Simulation summary

At the a mean-field microkinetic model on RPBE//rev-vdW-DF2 (worse than guessing on published processes) level, thermal ALD of Ru on Ru(0001) from Ru(CH3)Cp(CO)2, then H2O (doses: 10 Pa for 2 s then 100 Pa for 10 s, with 5 s purges) (remark: this model missed its lab check; the model has no sink for the precursor's carbon, so any that stays limits growth; no growth of Ru, with solid C favoured; that may be false, as this functional puts deposition too far uphill) shows a net Ru gain per ALD cycle at a substrate temperature of 200 °C of 0.00 atoms/nm² and a net Ru gain per ALD cycle at a substrate temperature of 300 °C of 0.095 atoms/nm².